Computed values

compound	symmetry	case	functional	remark	result
Al8C3N4	R-3m	Sn substituting for Al (next to 1 C and 3 N), 1 in 24	r²SCAN	doubtful	ΔE_sub 3.09 eV
Ga7AlAs8	Fmm2	-	HSE	-	calculated max. energy gap near E_F 1.537 eV; calculated occupied-unoccupied gap 1.537 eV
γ-CuMoO₄	-	-	r²SCAN	-	largest local spin magnetic moment μ_spin 0.690 μ_B
chalcopyrite AgGaSe₂	-	Ir-for-Ag substitution, 1 in 8	DFT-LDA	doubtful: the moment doesn't fit the electron count, so bands are partly filled on this k-mesh	calculated occupied-unoccupied gap 0.000 eV
MgZr3N	Pm-3m	neutral N vacancy, 35-atom cell, from the pure elements	r2SCAN+rVV10+SOC	doubtful: it includes the strain energy of another functional's geometry	E_form 4.78 eV
Mn₂TiS₄	C2/m	(010) surface plane, 8.2 Å film	HSE	doubtful: the result may owe much to the strain of another method's geometry	net spin moment 1.37 μB/atom
In3Ga3SeTe5	Cm	neutral Ga-on-In antisite (site 1 of 3), 36-atom cell, from the pure elements	HSE06+D3(BJ)	doubtful: it includes the strain energy of another functional's geometry	E_form 0.03 eV
ordered Sn₀.₅Ge₀.₅Se₂	P2₁/m	nanosheet, 1 layer	r2SCAN+D3(BJ)	-	calculated direct band gap 0.591 eV